DFT results

With r2SCAN+rVV10, we obtain for ThSbAs (P4/nmm) an E_compound − E_competing phases of -24 meV atom⁻¹ and a DOS at EF of 0.26 per eV per atom. Experimentally, VOF2 (phase not stated) has a density of 3.396 g/cm³ (293 K, pycnometry). With r2SCAN+U, we obtain for VOF2 (vanadium oxydifluoride) (Cc) a ρ_calc of 3.46 g/cc and an E_compound − E_competing phases of 15 meV atom⁻¹. Calculations on Ni4Mn2ScSi2 (I4/mmm) with r²SCAN yield a magnetization M of 0.00 μ_B/atom. Calculations on IrO3 (iridium trioxide) (Pnma) with a test of r2SCAN+rVV10's magnetic order (no splitting calculated) yield an average altermagnetic splitting ⟨ΔE⟩ from HSE06 of 0.000 eV. Calculations on KLu2AuO4 (P-3m1) (gap: HSE06, wavelength: 589, thickness: 500) with an independent-particle absorption spectrum (r2SCAN+rVV10, shifted to HSE06's gap) yield a calculated absorption onset offset E_onset − Eg of 0.00 eV, a polarization-dependent absorption edge shift of 0.79 eV, an absorption coefficient at 589 nm of 0.00 per μm, a theoretical maximum solar cell efficiency for a film 500 nm thick of 0.7 %, an optical constant n at 589 nm of 2.20 and a birefringence at 589 nm of 0.186. With GGA-PBE, we obtain for NdAg3Te3 (R-3) (NSP calculation) a heat of formation of -0.58 eV/atom. With r²SCAN, we obtain for LiMn2O6H3 (Cm) a largest atomic magnetic moment of 2.42 μB, a magnetic polarization J of 0.00 T and a ferromagnetic stabilization energy relative to the lowest competing magnetic order of -17 meV per magnetic atom. With GGA-PBE, we obtain for Al3Co5Ti3 (Imm2) a magnetization M of 0.00 μ_B/atom. With GGA-PBE, we obtain for Ir7Lu4Ge6 (Im-3m) a cell volume per atom of 17.0 Å3/atom. Calculations on YLiCl2 (P63/mmc) (NSP calculation) with r²SCAN yield a heat of formation of -1.78 eV/atom. Calculations on MnAcGe (P63/mmc) with r²SCAN yield a cell volume per atom of 26.0 Å3/atom. Calculations on VTaHfO6 (P42nm) with GGA-PBE yield a magnetization M of 0.22 μ_B/atom. With r2SCAN+U, we obtain for RuNiKO4 (P-1) a ρ_calc of 4.46 g/cc. Calculations on Mn3TiP2 (P21/m) with r²SCAN (remark: the magnetic order is undecided) yield a largest atomic magnetic moment of 3.39 μB, a magnetic polarization J of 0.00 T, an abs((N_↑ − N_↓)/(N_↑ + N_↓)) at EF of 0.0 % and a ferromagnetic stabilization energy relative to the lowest competing magnetic order of -5 meV per magnetic atom. Calculations on double perovskite BiLuBa2O6 with r2SCAN+rVV10 yield a ρ_calc of 8.16 g/cc and an atomization energy per atom of 5.62 eV/atom. Calculations on V2OsRbO8 (C2/m) with r²SCAN yield a cell volume per atom of 16.7 Å3/atom.